Simulation summary

Ba2La4FeCo [No. 160], superlattice period 1 + 1
functional: DFT-r2SCAN
theoretical band gap: 0.0 eV

nickel digermanide [No. 58]
functional: DFT-HSE06
density of states within about 0.4 eV of the Fermi level: 0.268 states/eV per atom

Ca2Mg4Se3S3 [No. 13], superlattice period 2 + 2
functional: PET-OMat-S+D3(BJ) (machine-learned potential)
volume: 20 Å³/atom

Zr2SnPt [No. 12], superlattice period 2 + 2
functional: HSE12s
density of states within about 0.4 eV of the Fermi level: 0.544 states/eV per atom